formula & system & theory & remark & result \\
\hline
gaseous Zn(OSiH3) & name: (siloxo)zinc & ωB97M-V//ωB97X-D3(BJ) & - & E(anion//anion) − E(anion//neutral) -0.24 eV \\
a-In-Zn-O (cation ratio In:Zn = 1:1) & Zn atom (bonded to 4 O; 3.93 Å from the defect) at an O vacancy holding one H (charge +1; as H on metal; the missing O was bonded to 4 In; nearest metals In at 2.1 Å, In at 2.2 Å, In at 2.8 Å, Zn at 3.2 Å and In at 3.2 Å) & LAK on r2SCAN geometries & such values missed their lab check; a learned potential made the glass; includes a lasting rearrangement of the glass & ⁶⁷Zn quadrupolar coupling constant C_Q 28.2 MHz \\